DFT results

| formula | symmetry | theory | bulk elastic modulus [GPa] | expt. |
|---|---|---|---|---|
| hcp Cd | P63/mmc, no. 194 | HSE06+D3, Reuss's bound, as under hydrostatic pressure | 60 | bulk modulus = 46.7 GPa (hcp) |
| CaFeSi2O6 | C2/c | HSEsol | 119 | bulk modulus = 120 GPa (hedenbergite, single crystal, 298 K, adiabatic) |
| B1 BaSe | - | HSE | 38 | bulk modulus = 39.6 GPa (298 K, isothermal) |
| siderite (FeCO3) | R-3c, no. 167 | BEEF-vdW, Reuss's bound, as under hydrostatic pressure | 93 | bulk modulus = 123.7 GPa (siderite) |
| Si | - | optB86b-vdW | 91 | bulk modulus = 99 GPa (experimental reference value) |
| LaPdBi | F-43m | vdW-DF3-opt2 | 76 | - |
| Ni3Si | Pm-3m, no. 221 | MS2 | 242 | - |
| hcp Co | P63/mmc, no. 194 | RPBE | 195 | bulk modulus = 182 GPa |
| cubic Laves phase YAl2 | - | RPBE | 76 | bulk modulus = 80 GPa |
| W5B21 | P63/m, no. 176 | BLYP | 261 | - |
| Mg7Si4O14(OH)2 | C2, no. 5 | r²SCAN+D3 | 152 | Mg1.75SiH0.5O4 (alloy, hydrous wadsleyite, Imma): bulk modulus = 153 GPa (single crystal, isothermal, K' fixed at 4, high-pressure X-ray diffraction) |
| rock-salt EuS | - | r²SCAN+rVV10 | 57 | bulk modulus = 61 GPa (298 K) |